formula  space group  system  theory  remark  ballistic conductance per width (Fermi level shifted by -0.2 eV) [G₀/nm]  ballistic conductance per width (Fermi level shifted by -0.1 eV) [G₀/nm]  ballistic conductance per width (Fermi level shifted by +0.1 eV) [G₀/nm]  ballistic conductance per width (Fermi level shifted by +0.2 eV) [G₀/nm]
Ir  Fm-3m  free-standing 0.77 nm thick (100) film, 4 atomic layers, with 6.7 F atoms/nm² adsorbed in an ordered layer on the top face, 300 K, current along [011]  r²SCAN  not checked against measurements  14.3  14.6  13.4  11.8
RuAl (ruthenium monoaluminide)  Pm-3m  isolated 3.13 nm thick (100) slab, 21 atomic layers, both faces Al-terminated, 300 K, current along [010]  PBEsol on rescaled r2SCAN geometries  not checked against measurements  52.7  49.1  39.9  34.6